compound; symmetry; case; theory; remark; result
NiO4Sr3; Pmmm, no. 47; -; r2SCAN+U; -; mean atomic volume 14.9 Å³/atom
CuO (copper monoxide); P4_2/m, no. 84; -; r2SCAN+U; -; "energy lowering from the trial's own spin structure to the most stable one found, whether collinear or non-collinear 1.6 meV per magnetic atom; energy lowering due to spin noncollinearity with the structure frozen 0.0 meV per magnetic atom; energy gain of noncollinear order over the lowest collinear state 0.0 meV per magnetic atom; noncoplanar stabilization energy relative to the most stable coplanar or collinear spin configuration 0.0 meV per magnetic atom; ΔE = E(FM) − E(lowest order, noncollinear included) 36 meV per magnetic atom; net magnetization μ₀M with unconstrained spin directions 0.00 T"
VCu3P2; P-4m2; -; r2SCAN+rVV10; -; "maximum atomic magnetic moment μ_max 1.63 μB; saturation magnetisation μ_0M_s 0.27 T; modulus of the electron spin polarization P(E_F) 63 %; FM stabilisation energy against the most favourable competing order 5.7 meV per magnetic atom"
CrTe4V; P2_1/c, no. 14; -; r2SCAN+rVV10; -; mean atomic volume 25.5 Å³/atom
YAg3; P4/mmm; no spin; r2SCAN meta-GGA; -; mean atomic volume 20.5 Å³/atom
S5Sn3; Pnma, no. 62; -; r2SCAN+rVV10; -; calculated band gap 0.50 eV
SrHfPtAu2; P21/m; -; r2SCAN meta-GGA; -; mean atomic volume 22.1 Å³/atom
Y2Be2[B2O6(OH)](OH)3; P21; -; the RPA on the volume (on r2SCAN's orbitals); -; V_RPA 8.07 Å³/atom
Hf2O6Te; P2_1/c, no. 14; -; r2SCAN+rVV10; -; "volumetric mass density 8.64 g cm⁻³; energy relative to competing phases 36 meV per atom; cohesive energy 6.59 eV/atom"
CoPd2Zn3; P4/mmm; -; DFT (PBEsol); -; formation energy per atom -0.38 eV/atom
InLaPt; P-62m, no. 189; (10-11)-oriented surface; r2SCAN meta-GGA; -; specific surface energy 1.12 J/m^2
monoclinic lead(II) chromate; -; (101)-oriented surface, nonmagnetic calculation; r2SCAN+rVV10; -; E_vac − E_VBM 6.82 eV
Ca2NiH6; I4/mmm; -; r2SCAN meta-GGA; -; bulk modulus B_0 68 GPa
ZrNiAs2; I-42d; -; r2SCAN meta-GGA; -; net spin moment 0.00 μB/atom
Y2VTe5; P-1; -; r2SCAN+rVV10; the magnetic order is undecided; "maximum atomic magnetic moment μ_max 2.05 μB; saturation magnetisation μ_0M_s 0.10 T; modulus of the electron spin polarization P(E_F) 38 %"
Cs3Cu5F24Mg3; Cm, no. 8; -; r2SCAN+U; the magnetic order is undecided; net spin moment 0.06 μB/atom